DFT-r2SCAN predicts that SnO2:Nb (P42/mnm, 3.12% of Sn sites, [Nb] = 8.6×10²⁰ cm⁻³) (periodic array of neutral dopants, at the undoped r2SCAN lattice, site symmetry mmm) (remark: not checked against measurements) has a mean NN distance dNN of Nb of 2.025 Å, a d_min(Nb–NN) of 2.016 Å, a longest bond length around Nb of 2.029 Å, a deviation of the niobium position from the ideal site of 0.00 Å, a total magnetization per dopant atom of 0.54 Bohr magnetons and an average bond length of the replaced host atom before doping of 2.064 Å.